monoclinic (P21/c) ZrO2 with Sc on 12.5% of the cation sites and W on 6.25% of the cation sites, stress-free, one quasi-random Zr26Sc4W2O64 cell by r²SCAN+rVV10 => effective coordination number around Sc 6.6, average bond length of Sc 2.151 Å, effective coordination number around Zr 6.7, average bond length of Zr 2.137 Å, effective coordination number around W 6.2, average bond length of W 1.967 Å